First-principles data

MnV2O5 (Cmcm) (temperature: 300) was studied in r²SCAN+U (remark: without scattering by spins), where its lattice thermal conductivity in its best direction at 300 K by the Boltzmann equation in r2SCAN+U equals 5.29 W/(m K), its mean lattice thermal conductivity with one isotope of each element at 300 K by the Boltzmann equation in r2SCAN+U equals 4.19 W/(m K), its lattice thermal conductivity along a at 300 K by the Boltzmann equation in r2SCAN+U equals 5.29 W/(m K), its lattice thermal conductivity along b at 300 K by the Boltzmann equation in r2SCAN+U equals 2.97 W/(m K) and its lattice thermal conductivity along c at 300 K by the Boltzmann equation in r2SCAN+U equals 4.29 W/(m K).
Within r²SCAN+U, MnFeSiO4 (Pnma) (temperature: 300) (remark: without scattering by spins) is found to have a lattice thermal conductivity in its best direction at 300 K by the Boltzmann equation in r2SCAN+U of 4.43 W/(m K), a mean lattice thermal conductivity with one isotope of each element at 300 K by the Boltzmann equation in r2SCAN+U of 3.63 W/(m K), a lattice thermal conductivity along a at 300 K by the Boltzmann equation in r2SCAN+U of 2.22 W/(m K), a lattice thermal conductivity along b at 300 K by the Boltzmann equation in r2SCAN+U of 4.43 W/(m K) and a lattice thermal conductivity along c at 300 K by the Boltzmann equation in r2SCAN+U of 4.17 W/(m K).
Within r²SCAN+U, FeIrO4 (P2/c) (temperature: 300) (remark: without scattering by electrons or spins; metallic, and in good metals electrons carry most of the heat; the lattice part leaves out scattering by electrons, so may be too high) is found to have a lattice thermal conductivity in its best direction at 300 K by the Boltzmann equation in r2SCAN+U of 17.12 W/(m K), a mean lattice thermal conductivity with one isotope of each element at 300 K by the Boltzmann equation in r2SCAN+U of 13.53 W/(m K), a lattice thermal conductivity along a at 300 K by the Boltzmann equation in r2SCAN+U of 11.83 W/(m K), a lattice thermal conductivity along b at 300 K by the Boltzmann equation in r2SCAN+U of 11.86 W/(m K) and a lattice thermal conductivity along c at 300 K by the Boltzmann equation in r2SCAN+U of 16.72 W/(m K).
monoclinic NaNiO2 (temperature: 300, grain: 20) was studied in r²SCAN+U (remark: without scattering by spins), where its lattice thermal conductivity in its best direction at 300 K by the Boltzmann equation in r2SCAN+U equals 29.66 W/(m K), its mean lattice thermal conductivity with one isotope of each element at 300 K by the Boltzmann equation in r2SCAN+U equals 17.34 W/(m K), its lattice thermal conductivity along a at 300 K by the Boltzmann equation in r2SCAN+U equals 13.13 W/(m K), its lattice thermal conductivity along b at 300 K by the Boltzmann equation in r2SCAN+U equals 29.66 W/(m K) and its lattice thermal conductivity along c at 300 K by the Boltzmann equation in r2SCAN+U equals 8.60 W/(m K).
Sc2TiO5 (Cmcm) (temperature: 300) was studied in r²SCAN+U, where its lattice thermal conductivity in its best direction at 300 K by the Boltzmann equation in r2SCAN+U equals 11.02 W/(m K), its mean lattice thermal conductivity with one isotope of each element at 300 K by the Boltzmann equation in r2SCAN+U equals 10.11 W/(m K), its share of the heat-carrying phonons' scattering that is by four-phonon collisions at 300 K by the Boltzmann equation in r2SCAN+U equals 7.3 %, its free path beyond which half of the heat is carried at 300 K by the Boltzmann equation in r2SCAN+U equals 49.4 nm, its lattice thermal conductivity along a at 300 K by the Boltzmann equation in r2SCAN+U equals 10.41 W/(m K) and its lattice thermal conductivity along b at 300 K by the Boltzmann equation in r2SCAN+U equals 8.85 W/(m K).
CuHgMn2O6 (P1) (temperature: 300) was studied in r²SCAN+U (remark: without scattering by spins), where its lattice thermal conductivity in its best direction at 300 K by the Boltzmann equation in r2SCAN+U equals 3.87 W/(m K), its mean lattice thermal conductivity with one isotope of each element at 300 K by the Boltzmann equation in r2SCAN+U equals 3.11 W/(m K), its lattice thermal conductivity along a at 300 K by the Boltzmann equation in r2SCAN+U equals 2.62 W/(m K), its lattice thermal conductivity along b at 300 K by the Boltzmann equation in r2SCAN+U equals 2.56 W/(m K) and its lattice thermal conductivity along c at 300 K by the Boltzmann equation in r2SCAN+U equals 2.04 W/(m K).
Within r²SCAN+U, CeVO4F (Pnma) (temperature: 300) is found to have a lattice thermal conductivity in its best direction at 300 K by the Boltzmann equation in r2SCAN+U of 1.84 W/(m K), a mean lattice thermal conductivity with one isotope of each element at 300 K by the Boltzmann equation in r2SCAN+U of 1.67 W/(m K), a share of the heat-carrying phonons' scattering that is by four-phonon collisions at 300 K by the Boltzmann equation in r2SCAN+U of 23.4 %, a free path beyond which half of the heat is carried at 300 K by the Boltzmann equation in r2SCAN+U of 5.6 nm, a lattice thermal conductivity along a at 300 K by the Boltzmann equation in r2SCAN+U of 1.84 W/(m K) and a lattice thermal conductivity along b at 300 K by the Boltzmann equation in r2SCAN+U of 1.38 W/(m K).
Within r²SCAN+U, NaCuO2 (C2/m) (temperature: 300) is found to have a lattice thermal conductivity in its best direction at 300 K by the Boltzmann equation in r2SCAN+U of 41.08 W/(m K), a mean lattice thermal conductivity with one isotope of each element at 300 K by the Boltzmann equation in r2SCAN+U of 19.10 W/(m K), a share of the heat-carrying phonons' scattering that is by four-phonon collisions at 300 K by the Boltzmann equation in r2SCAN+U of 13.8 %, a free path beyond which half of the heat is carried at 300 K by the Boltzmann equation in r2SCAN+U of 25.6 nm, a lattice thermal conductivity along a at 300 K by the Boltzmann equation in r2SCAN+U of 6.04 W/(m K) and a lattice thermal conductivity along b at 300 K by the Boltzmann equation in r2SCAN+U of 41.08 W/(m K).
TiV2O4 (Cmmm) (temperature: 300) was studied in r²SCAN+U (remark: without scattering by spins), where its lattice thermal conductivity in its best direction at 300 K by the Boltzmann equation in r2SCAN+U equals 19.09 W/(m K), its mean lattice thermal conductivity with one isotope of each element at 300 K by the Boltzmann equation in r2SCAN+U equals 12.53 W/(m K), its lattice thermal conductivity along a at 300 K by the Boltzmann equation in r2SCAN+U equals 10.01 W/(m K), its lattice thermal conductivity along b at 300 K by the Boltzmann equation in r2SCAN+U equals 8.33 W/(m K) and its lattice thermal conductivity along c at 300 K by the Boltzmann equation in r2SCAN+U equals 19.09 W/(m K).
LaMoO3 (Pnma) (temperature: 300) was studied in r²SCAN+U (remark: without scattering by spins), where its lattice thermal conductivity in its best direction at 300 K by the Boltzmann equation in r2SCAN+U equals 5.41 W/(m K), its mean lattice thermal conductivity with one isotope of each element at 300 K by the Boltzmann equation in r2SCAN+U equals 5.29 W/(m K), its lattice thermal conductivity along a at 300 K by the Boltzmann equation in r2SCAN+U equals 5.32 W/(m K), its lattice thermal conductivity along b at 300 K by the Boltzmann equation in r2SCAN+U equals 5.00 W/(m K) and its lattice thermal conductivity along c at 300 K by the Boltzmann equation in r2SCAN+U equals 5.41 W/(m K).
Within r²SCAN+U+rVV10, Ba2CuScO4 (P4/mmm) is found to have a lattice thermal conductivity in its best direction at 300 K by the Boltzmann equation in r2SCAN+U of 4.78 W/(m K).
Within r²SCAN+U, CoPtAsO6 (P312) (temperature: 300) is found to have a lattice thermal conductivity in its best direction at 300 K by the Boltzmann equation in r2SCAN+U of 26.07 W/(m K), a mean lattice thermal conductivity with one isotope of each element at 300 K by the Boltzmann equation in r2SCAN+U of 26.19 W/(m K), a share of the heat-carrying phonons' scattering that is by four-phonon collisions at 300 K by the Boltzmann equation in r2SCAN+U of 1.5 %, a free path beyond which half of the heat is carried at 300 K by the Boltzmann equation in r2SCAN+U of 94.4 nm, a lattice thermal conductivity along a at 300 K by the Boltzmann equation in r2SCAN+U of 26.07 W/(m K) and a lattice thermal conductivity along b at 300 K by the Boltzmann equation in r2SCAN+U of 26.07 W/(m K).